CrPSiO [Pmc21, No. 26], parallel spin alignment
functional: r²SCAN
net spin moment: 1.11 μB per atom

WMn2GaB4 [Pmmm, No. 47]
functional: BEEF-vdW
net spin moment: 0.35 μB per atom